Calculated properties

Q: What does r²SCAN+rVV10 give for CrTi4Te8 (space group C2/m)?
A: The worst-axis ρ0λ is 136 ×10⁻¹⁶ Ω m² and the current spin polarization is 78 %.

Task: estimate the r2SCAN result for orthorhombic Nb3 Ni3 Rh2 (space group Pmmm, orthorhombic).
Answer: worst-axis ρ0λ 12.3 ×10⁻¹⁶ Ω m²

Task: estimate the r2SCAN result for hexagonal Al3 Pd2 Sc3 (space group P-62m, hexagonal).
Answer: worst-axis ρ0λ 26.1 ×10⁻¹⁶ Ω m²

Q: What does r2SCAN give for orthorhombic Bi1 Rh2 Si1 (space group Pmc21, orthorhombic)?
A: The worst-axis ρ0λ is 49.3 ×10⁻¹⁶ Ω m².

Task: estimate the r2SCAN result for tetragonal Al1 Mn2 Ni9 (space group P4/mmm, tetragonal).
Answer: worst-axis ρ0λ 12.7 ×10⁻¹⁶ Ω m² and current spin polarization 56 %

Q: What does r2SCAN give for orthorhombic Hf1 Ir3 Zr2 (space group Immm, orthorhombic)?
A: The worst-axis ρ0λ is 48.5 ×10⁻¹⁶ Ω m².

Task: estimate the r2SCAN result for monoclinic Ag1 Au1 Pd3 (space group C2/m, monoclinic).
Answer: worst-axis ρ0λ 13.2 ×10⁻¹⁶ Ω m² and current spin polarization 16 %

Q: What does r2SCAN give for monoclinic Au3 Cu2 Pd8 (space group P2/m, monoclinic)?
A: The worst-axis ρ0λ is 18.8 ×10⁻¹⁶ Ω m².